Calculated properties

r2SCAN+D3(BJ) run on Hf2Pd, (100) film, about 8 Å thick finished: electronic DOS in a window of about ±0.2 eV centered on the Fermi energy = 0.674 states/eV per atom
revTPSS run on cubic CsO4Cl(0 0 1) surface (F-43m), 4.0 Å film finished: calculated lowest direct band-gap energy E_dir = 5.820 eV
DFT (LDA) run on hexagonal CaLiP(10-10) surface (P-62m), 6.0 Å film finished: CBM depth below vacuum = 2.59 eV
DFT-PBEsol run on L12 Fe3Pt (Pm-3m), (111) surface, 4.2 Å film finished: workfunction = 4.91 eV
MACE-MPA-0 (machine-learned potential) run on Cs3BrI2 (Cmmm) finished: heat of formation = -1.72 eV/atom
LAK run on trigonal CSi3 (P3m1) finished: electronic DOS in a window of about ±0.4 eV centered on the Fermi energy = 0.155 states/eV per atom
DFT-r2SCAN run on rhombohedral perovskite AlLaO3(11-20) surface, 10.7 Å film finished: E_surf = 1.51 J m⁻²
PET-MAD-S 1.6 (machine-learned potential) run on orthorhombic GaB3As3Sb (Pmm2), Ge_B (site 2 of 3), 1 in 12 finished: substitutional energy = 0.50 eV
HSE06@PBE run on SnGe3Si2N8 (Pm), neutral Sn-on-Si antisite (site 2 of 2), 28-atom cell finished: calculated largest eigenvalue gap in the neighborhood of the Fermi level = 3.281 eV, calculated HOMO-LUMO gap = 3.281 eV
PBE+U run on monoclinic TiMgO3 (C2/m) finished: hole effective mass (harmonic mean over directions) = 2.886 m0
PET-OMat-S (machine-learned potential) run on Pd5PtZnAl (P4/mmm) finished: atomic volume = 14.9 Å^3/atom
PBE+D3(BJ) run on monoclinic TaBiS2Se2 (Cm) finished: lattice parameter a = 12.42 Å, b lattice parameter = 3.479 Å, c lattice constant = 6.698 Å, density ρ = 7.150 g/cc, mean nearest-neighbour (NN) spacing = 2.565 Å, interaxial angle β in the conventional cell = 100.9 deg
DFT-PBE run on cubic SnAuNi2(1 1 0) surface (Fm-3m), 8.6 Å film (remark: doubtful: it includes the strain energy of another functional's geometry) finished: E_surf = 0.88 J m⁻²
AM05 run on D019 MgCd3 (P63/mmc), In substituting for Cd, 1 in 18 (remark: doubtful) finished: electronic DOS in a window of about ±0.4 eV centered on the Fermi energy = 0.305 states/eV per atom
MACE-MPA-0 (machine-learned potential) run on BaAg2SnS4 (I222), (001) surface, 4.2 Å film finished: E_surf = 0.27 J m⁻²
PW91 run on trigonal AlGaInP3 (P3m1), Hg_In, 1 in 4 (remark: doubtful) finished: M_tot per cell = 0.091 Bohr magnetons, maximum spin magnetic moment on a single atom = 0.010 Bohr magnetons